Simulation summary

PBEsol+DMFT gives a lead-on-thallium substitution in tetragonal VTlCs2Se4 in I-42m (1 out of 4) a maximum long-time d-shell magnetic moment in the paramagnetic phase of 0.805 Bohr magnetons and a largest equal-time local magnetic moment of any d shell of 1.834 Bohr magnetons. PBEsol+DMFT predicts that an arsenic-on-nitrogen substitution in orthorhombic InTi3N in Cmmm (1 out of 6) has a maximum long-time d-shell magnetic moment in the paramagnetic phase of 0.201 Bohr magnetons and a largest equal-time local magnetic moment of any d shell of 1.632 Bohr magnetons. PBEsol+DMFT predicts that neutral antisite niobium on the silver sublattice in cubic AgCo4Nb in F-43m (supercell size: 24 atoms) has a maximum long-time d-shell magnetic moment in the paramagnetic phase of 0.416 Bohr magnetons and a largest equal-time local magnetic moment of any d shell of 1.767 Bohr magnetons. PBEsol+DMFT gives monoclinic Cu3Ag2Co2 in C2/m a maximum long-time d-shell magnetic moment in the paramagnetic phase of 1.227 Bohr magnetons, a largest equal-time local magnetic moment of any d shell of 1.703 Bohr magnetons and a quasiparticle mass renormalisation of 3.925. PBEsol+DMFT gives BaCoSi in P4/nmm a maximum long-time d-shell magnetic moment in the paramagnetic phase of 0.115 Bohr magnetons, a largest equal-time local magnetic moment of any d shell of 1.356 Bohr magnetons and a quasiparticle mass renormalisation of 1.121. PBEsol+DMFT gives a platinum-on-copper substitution in tetragonal CuBi2O4 in P4/ncc (1 out of 4) (remark: not the ground state) a maximum long-time d-shell magnetic moment in the paramagnetic phase of 0.848 Bohr magnetons and a largest equal-time local magnetic moment of any d shell of 0.941 Bohr magnetons. PBEsol+DMFT gives trigonal Al3FeLa3Si2 in P31m a maximum long-time d-shell magnetic moment in the paramagnetic phase of 0.878 Bohr magnetons and a largest equal-time local magnetic moment of any d shell of 1.977 Bohr magnetons. PBEsol+DMFT predicts that a monoclinic Co2La4Mg3(110) slab in P2/m (9.9 Å slab) has a maximum long-time d-shell magnetic moment in the paramagnetic phase of 0.132 Bohr magnetons, a largest equal-time local magnetic moment of any d shell of 1.448 Bohr magnetons and a quasiparticle mass renormalisation of 1.065. PBEsol+DMFT gives tetragonal Rh2BaGe2 in I4/mmm a maximum long-time d-shell magnetic moment in the paramagnetic phase of 0.026 Bohr magnetons, a largest equal-time local magnetic moment of any d shell of 1.169 Bohr magnetons and a quasiparticle mass renormalisation of 1.045. PBEsol+DMFT gives a tetragonal Ru2CaC2(100) slab in I4/mmm (3.8 Å slab) a maximum long-time d-shell magnetic moment in the paramagnetic phase of 0.070 Bohr magnetons, a largest equal-time local magnetic moment of any d shell of 1.470 Bohr magnetons and a quasiparticle mass renormalisation of 1.083. PBEsol+DMFT predicts that a chromium-on-nickel substitution in monoclinic PtNiLa2O6 in C2/m (1 out of 4) (remark: not the ground state) has a maximum long-time d-shell magnetic moment in the paramagnetic phase of 3.416 Bohr magnetons and a largest equal-time local magnetic moment of any d shell of 3.565 Bohr magnetons. PBEsol+DMFT gives the (110) surface of NbCrN in P4/nmm (6.4 Å film) a maximum long-time d-shell magnetic moment in the paramagnetic phase of 0.515 Bohr magnetons, a largest equal-time local magnetic moment of any d shell of 2.160 Bohr magnetons and a quasiparticle mass renormalisation of 1.389. PBEsol+DMFT gives neutral antisite tantalum on the nickel sublattice (12-fold site) in tetragonal Ni7TaAs2 in I4/mmm (supercell size: 50 atoms) a maximum long-time d-shell magnetic moment in the paramagnetic phase of 0.107 Bohr magnetons and a largest equal-time local magnetic moment of any d shell of 1.036 Bohr magnetons. PBEsol+DMFT gives the (001) facet of ferberite (WFeO4) in P2/c (7.4 Å slab) a maximum long-time d-shell magnetic moment in the paramagnetic phase of 3.819 Bohr magnetons and a largest equal-time local magnetic moment of any d shell of 3.846 Bohr magnetons. PBEsol+DMFT predicts that a neutral Mn vacancy in HfMnInS3 in Cmcm (36-atom cell) (remark: not the ground state) has a maximum long-time d-shell magnetic moment in the paramagnetic phase of 3.999 Bohr magnetons and a largest equal-time local magnetic moment of any d shell of 4.090 Bohr magnetons. PBEsol+DMFT gives the (001) surface of FeAuZn in P4/nmm (9.5 Å film) a maximum long-time d-shell magnetic moment in the paramagnetic phase of 1.910 Bohr magnetons and a largest equal-time local magnetic moment of any d shell of 2.361 Bohr magnetons. PBEsol+DMFT predicts that a neutral Te-on-Hg antisite in Hg2NiTeO6 in R-3 (40-atom cell) (remark: not the ground state) has a maximum long-time d-shell magnetic moment in the paramagnetic phase of 1.858 Bohr magnetons and a largest equal-time local magnetic moment of any d shell of 1.899 Bohr magnetons. PBEsol+DMFT gives a tin-on-tantalum substitution (site 1 of 2) in tetragonal MoTa2HfC4 in I-4m2 (25% Sn-doped) a maximum long-time d-shell magnetic moment in the paramagnetic phase of 0.101 Bohr magnetons and a largest equal-time local magnetic moment of any d shell of 1.735 Bohr magnetons. PBEsol+DMFT gives a hafnium-on-chromium substitution in rock-salt CrN in Fm-3m (12.5% Hf-doped) (remark: not the ground state) a maximum long-time d-shell magnetic moment in the paramagnetic phase of 2.734 Bohr magnetons and a largest equal-time local magnetic moment of any d shell of 2.988 Bohr magnetons. PBEsol+DMFT predicts that monoclinic IrCoGeSi3 in Cm has a maximum long-time d-shell magnetic moment in the paramagnetic phase of 0.021 Bohr magnetons, a largest equal-time local magnetic moment of any d shell of 1.285 Bohr magnetons and a quasiparticle mass renormalisation of 1.042. PBEsol+DMFT predicts that the (010) surface of MnCO3 in P2/c (14.3 Å film) (remark: not the ground state) has a maximum long-time d-shell magnetic moment in the paramagnetic phase of 4.875 Bohr magnetons and a largest equal-time local magnetic moment of any d shell of 4.888 Bohr magnetons. PBEsol+DMFT gives a manganese-on-iridium substitution in orthorhombic IrMg4Ca in Pmma (1 out of 4) a maximum long-time d-shell magnetic moment in the paramagnetic phase of 3.167 Bohr magnetons and a largest equal-time local magnetic moment of any d shell of 3.300 Bohr magnetons. PBEsol+DMFT gives tetragonal RhFeBaAs2 in I-4m2 a maximum long-time d-shell magnetic moment in the paramagnetic phase of 0.461 Bohr magnetons and a largest equal-time local magnetic moment of any d shell of 1.886 Bohr magnetons. PBEsol+DMFT gives a neutral molybdenum vacancy defect (next to 3 S and 3 Se) in trigonal VMoS3Se in P3m1 (supercell size: 36 atoms) a maximum long-time d-shell magnetic moment in the paramagnetic phase of 0.509 Bohr magnetons and a largest equal-time local magnetic moment of any d shell of 1.832 Bohr magnetons. PBEsol+DMFT gives Ge substituting for P in H2MnP2O7 in C2/c (1 in 8) a maximum long-time d-shell magnetic moment in the paramagnetic phase of 4.861 Bohr magnetons and a largest equal-time local magnetic moment of any d shell of 4.875 Bohr magnetons. PBEsol+DMFT predicts that monoclinic Cr2Zr3N5 in C2/m has a maximum long-time d-shell magnetic moment in the paramagnetic phase of 2.276 Bohr magnetons and a largest equal-time local magnetic moment of any d shell of 2.704 Bohr magnetons. PBEsol+DMFT gives a selenium-on-germanium substitution in spinel Ni2GeO4 (1 out of 8) a maximum long-time d-shell magnetic moment in the paramagnetic phase of 1.874 Bohr magnetons and a largest equal-time local magnetic moment of any d shell of 1.908 Bohr magnetons. PBEsol+DMFT gives a neutral manganese vacancy defect in stannite-type InMn2CuSe4 in I-42m (supercell size: 32 atoms) a maximum long-time d-shell magnetic moment in the paramagnetic phase of 4.773 Bohr magnetons and a largest equal-time local magnetic moment of any d shell of 4.799 Bohr magnetons. PBEsol+DMFT gives monoclinic In3Pd6Ag3AuNi2 in Cm a maximum long-time d-shell magnetic moment in the paramagnetic phase of 0.900 Bohr magnetons and a largest equal-time local magnetic moment of any d shell of 1.051 Bohr magnetons. PBEsol+DMFT gives tetragonal ZnAl11Fe16Ge4 in I4mm a maximum long-time d-shell magnetic moment in the paramagnetic phase of 1.238 Bohr magnetons and a largest equal-time local magnetic moment of any d shell of 1.988 Bohr magnetons. PBEsol+DMFT predicts that cubic AlCo2Si in Fm-3m has a maximum long-time d-shell magnetic moment in the paramagnetic phase of 0.302 Bohr magnetons, a largest equal-time local magnetic moment of any d shell of 1.320 Bohr magnetons and a quasiparticle mass renormalisation of 1.596. PBEsol+DMFT gives NaLi2CoF6 in R3 a maximum long-time d-shell magnetic moment in the paramagnetic phase of 3.820 Bohr magnetons and a largest equal-time local magnetic moment of any d shell of 3.841 Bohr magnetons.